- α-cristobalite SiO2(101) with 4.9 single silanols per nm², band of the O-H stretch of weakly hydrogen-bonded OH bonded to Si (the higher in wavenumber of 2 such; 2 modes per cell) at the reacting site before the step O-H* + Hf(OEt)4 → O-Hf(OEt)3* + EtOH, 1.6 nm² cell: r2SCAN+rVV10 (remark: not checked against measurements) infrared intensity I⊥ (per cell, field perpendicular to the surface plane) 8.9 km/mol
- bare Si(001) slab with the (2×1) reconstruction, band of the Ge-H stretch of GeH2 bonded to C and Si (the higher in wavenumber of 2 such; one mode per cell) at the reacting site after the step GeH3CH3(g) → GeH2CH3* + H* (at the two atoms of one dimer (bare Si and bare Si)), in-plane cell area of 2.4 nm²: GGA-PBEsol (remark: not checked against measurements; the product may have lower forms; rough, from few k-points) IIR per cell (in-plane, x + y) 70 km/mol